Simulation summary

Ge2Sn2TeSSe2 [Cm]
functional: DFT-LDA
remark: doubtful: it includes the strain energy of another functional's geometry
energy of mixing from GeSnSSe and GeSnTeSe in the Cm structure: 12.54 meV/atom